{"formula": "Ta3WIr4", "sg": "Pmmm", "case": "Au substituting for Ir (next to 4 Ir, 6 Ta and 2 W), 1 in 16", "xc": "r2SCAN", "DOS within ~0.4 eV of EF [states/eV per atom]": 0.578}
{"formula": "Ni3InSnS2", "sg": "R-3m, No. 166", "xc": "SCAN+rVV10", "DOS within ~0.4 eV of EF [states/eV per atom]": 0.437}
{"formula": "PtAu3In2", "sg": "C2/m, No. 12", "case": "neutral In vacancy (VIn) (6-fold site), 36-atom cell", "xc": "r2SCAN", "DOS within ~0.4 eV of EF [states/eV per atom]": 0.330}
{"formula": "Sc2AgAl2", "sg": "P4/mbm, No. 127", "case": "Cd dopant on an Ag site (CdAg), 1 in 6", "xc": "HSEsol", "DOS within ~0.4 eV of EF [states/eV per atom]": 0.501}
{"formula": "TiMo7", "sg": "R-3m, No. 166", "case": "neutral Mo-on-Ti antisite defect (MoTi), 32-atom cell", "xc": "r2SCAN", "DOS within ~0.4 eV of EF [states/eV per atom]": 0.500}
{"formula": "SrAg6Zn6", "sg": "C2/m, No. 12", "case": "neutral Zn vacancy (VZn) (site 1 of 2), 26-atom cell", "xc": "r2SCAN", "DOS within ~0.4 eV of EF [states/eV per atom]": 0.323}
{"formula": "In5Sn2Bi5", "sg": "C2/m, No. 12", "case": "Mg dopant on a Bi site (MgBi) (12-fold site), 1 in 15", "xc": "HSE06", "remark": "doubtful: it relaxed to a cell whose proportions differ from the given one's by over 8%", "DOS within ~0.4 eV of EF [states/eV per atom]": 0.450}
{"formula": "Pt7AlGe2", "sg": "I4/mmm, No. 139", "case": "Sn dopant on a Ge site (SnGe), 1 in 6", "xc": "r²SCAN+SOC", "DOS within ~0.4 eV of EF [states/eV per atom]": 0.402}
{"formula": "AgCuGa", "sg": "P-6m2, No. 187", "case": "Ge dopant on a Ga site (GeGa), 1 in 12", "xc": "PBEsol", "DOS within ~0.4 eV of EF [states/eV per atom]": 0.284}
{"formula": "MgFeBi2O6", "sg": "R3, No. 146", "case": "As dopant on a Bi site (AsBi) (site 2 of 2), 1 in 8", "xc": "r²SCAN+rVV10", "DOS within ~0.4 eV of EF [states/eV per atom]": 0.095, "spin polarisation near the Fermi level [%]": 91.19, "net μ_spin per cell [Bohr magnetons]": 18, "largest local spin magnetic moment μ_spin [Bohr magnetons]": 3.965}
{"formula": "ScV2AlO6", "sg": "R3, No. 146", "case": "neutral interstitial H (H_i), 40-atom cell", "xc": "HSE06", "DOS within ~0.4 eV of EF [states/eV per atom]": 0.041, "spin polarisation near the Fermi level [%]": 100, "net μ_spin per cell [Bohr magnetons]": 17, "largest local spin magnetic moment μ_spin [Bohr magnetons]": 2.102}
{"formula": "Ti3Mn5", "sg": "Im-3m", "xc": "LDA", "DOS within ~0.4 eV of EF [states/eV per atom]": 0.989}